Formula; Symmetry; System; Method; Result
In₂HfSiO₇; Cm, monoclinic; -0.8% strain applied along the [001] axis; r²SCAN; "strain energy 0.351 meV atom⁻¹; uniaxial stress (tension positive) -0.887 GPa"
VSn; P6/mmm; +2% biaxial strain in the (10-10) plane; SevenNet-l3i5 (machine-learned potential); "strain energy 8.418 meV atom⁻¹; average of the two in-plane principal stresses (tension taken as positive) 3.364 GPa"
Xe; P63/mmc; -3.6% biaxial strain in the (0001) plane, other dimensions held; r2SCAN+D3(BJ); "strain energy 4.729 meV atom⁻¹; average of the two in-plane principal stresses (tension taken as positive) -0.396 GPa"
Co3CuNi4; Cm; +1.5% biaxial strain in the (001) plane; MACE-MPA-0 (machine-learned potential); "strain energy 6.012 meV atom⁻¹; average of the two in-plane principal stresses (tension taken as positive) 5.630 GPa"
tetragonal PtS; -; +1.5% (001) biaxial strain; PET-OMAD-S (machine-learned potential); "strain energy 3.279 meV atom⁻¹; average of the two in-plane principal stresses (tension taken as positive) 1.841 GPa"
Ge₂ZrF₈; C2/m, monoclinic; -0.5% strain applied along the [010] axis; r2SCAN+rVV10; "strain energy 0.254 meV atom⁻¹; uniaxial stress (tension positive) -0.615 GPa"
GaAlPAs; Pmm2, orthorhombic; -1% (001) biaxial strain; GGA-PBEsol; "strain energy 1.744 meV atom⁻¹; average of the two in-plane principal stresses (tension taken as positive) -1.263 GPa"
Ge2Si3; Imma; -1% biaxial strain in the (010) plane; GGA-PBEsol; "strain energy 2.597 meV atom⁻¹; average of the two in-plane principal stresses (tension taken as positive) -1.929 GPa"
HfNb₃O₈ (hafnium niobium oxide); R3̄m, rhombohedral; +1% (0001) biaxial strain; PET-OMAD-S (machine-learned potential); "strain energy 2.035 meV atom⁻¹; average of the two in-plane principal stresses (tension taken as positive) 3.111 GPa"
VTe (vanadium telluride); Cmcm, orthorhombic; -1% (001) biaxial strain; MACE-MPA-0+D3(BJ) (machine-learned potential); "strain energy 1.300 meV atom⁻¹; average of the two in-plane principal stresses (tension taken as positive) -0.995 GPa"
Sb2Te3; R-3c; +2% uniaxial strain along [1-100], other dimensions held; r2SCANh; "strain energy -4.565 meV atom⁻¹; uniaxial stress (tension positive) -0.425 GPa"
B2 TiRu; -; +4.5% shear deformation between [110] and [001]; PET-OMAD-S (machine-learned potential); "strain energy 7.524 meV atom⁻¹; τ 3.804 GPa"